Calculations on rhombohedral ScPdCu3Ni (R3m, #160) (biaxially strained by +1% in the (0001) plane) with PET-OMat-S (machine-learned potential) yield an energy relative to the unstrained cell of 1.850 meV/atom and a mean in-plane stress, positive in tension of 2.170 GPa.
Calculations on tetragonal Sr4WSnO8 (P4/mmm, #123) (uniaxially strained by +4.5% along [100]) with MACE-MPA-0 (machine-learned potential) yield an energy relative to the unstrained cell of 13.77 meV/atom and a uniaxial stress, positive in tension of 6.049 GPa.
With SevenNet-l3i5 (machine-learned potential), we obtain for In2Ti2O7 (C2/m) (-2% biaxial strain in the (001) plane) an energy relative to the unstrained cell of 6.367 meV/atom and a mean in-plane stress, positive in tension of -3.636 GPa.
Calculations on hexagonal CaRh3Ge2 (P6/mmm, #191) (uniaxially strained by -3% along [0001]) with PBEsol (remark: doubtful) yield an energy relative to the unstrained cell of 11.81 meV/atom.
With PBEsol, we obtain for trigonal InYAl2N4 (P3m1, #156) (biaxially strained by +3% in the (0001) plane) an energy relative to the unstrained cell of 15.78 meV/atom and a mean in-plane stress, positive in tension of 5.980 GPa.
With Stillinger-Weber (force field), we obtain for rhombohedral HgZn3STe3 (R3m, #160) (biaxially strained by +0.75% in the (0001) plane) an energy relative to the unstrained cell of 0.968 meV/atom and a mean in-plane stress, positive in tension of 0.736 GPa.
Calculations on a freestanding sheet of bismuth(III) oxyiodide (ε_biax = +2.25% in plane) with SevenNet-0 (machine-learned potential) yield an energy relative to the unstrained cell of 8.137 meV/atom and a mean in-plane stress, positive in tension of 2.059 N/m.
With MACE-MPA-0 (machine-learned potential), we obtain for cubic RhNiZnGa (F-43m, #216) (under biaxial strain of +3.6% in the (110) plane, other dimensions fixed) an energy relative to the unstrained cell of 35.50 meV/atom and a mean in-plane stress, positive in tension of 10.83 GPa.
With MACE-MPA-0 (machine-learned potential), we obtain for Y2CuAgSe4 (Pm) (+1.2% biaxial strain in the (001) plane) an energy relative to the unstrained cell of 2.172 meV/atom and a mean in-plane stress, positive in tension of 1.119 GPa.
With optPBE-vdW, we obtain for monoclinic In5GaAs2Sb4 (Cm, #8) (biaxially strained by -0.5% in the (010) plane) an energy relative to the unstrained cell of 0.410 meV/atom and a mean in-plane stress, positive in tension of -0.369 GPa.
With r2SCAN, we obtain for tetragonal Mg4ZnGa (P4/mmm, #123) (uniaxially strained by +3% along [100]) (remark: doubtful) an energy relative to the unstrained cell of 3.062 meV/atom.
With PET-OMAD-S (machine-learned potential), we obtain for orthorhombic antiperovskite Sr3SiO (under +6.75% shear between [010] and [001]) an energy relative to the unstrained cell of 12.34 meV/atom and a shear stress of 2.331 GPa.
With LDA, we obtain for rhombohedral potassium metaniobate (R3m, #160) (under +2.25% shear between [11-20] and [1-100]) an energy relative to the unstrained cell of 1.737 meV/atom and a shear stress of 2.038 GPa.
With PET-OMat-S (machine-learned potential), we obtain for Cu (Fm-3m) (+3% uniaxial strain along [001], other dimensions held) an energy relative to the unstrained cell of 5.578 meV/atom and a uniaxial stress, positive in tension of 4.884 GPa.
With PBEsol, we obtain for tetragonal CoPt2 (I4/mmm, #139) (biaxially strained by +2% in the (001) plane) (remark: doubtful) an energy relative to the unstrained cell of 12.70 meV/atom.
With r2SCAN, we obtain for monoclinic GaAl3N2As2 (Cm, #8) (biaxially strained by -1.5% in the (010) plane) an energy relative to the unstrained cell of 4.638 meV/atom and a mean in-plane stress, positive in tension of -3.107 GPa.